1. pyrochlore In2O7Ru2: r²SCAN, harmonic frequency of the lowest-lying optic mode at the Brillouin-zone centre (r²SCAN, imaginary taken as negative) 76 1/cm, largest vibrational wavenumber at the Brillouin-zone centre (r2SCAN, LO shift omitted) 748 1/cm, DFT (r2SCAN) frequency of the lowest-lying period-doubling lattice mode (imaginary taken as negative) -39 1/cm, frequency of the most unstable phonon mode from r2SCAN (negative, or 0 if all modes are stable) -39 1/cm, max. phonon freq. (r2SCAN) 759 1/cm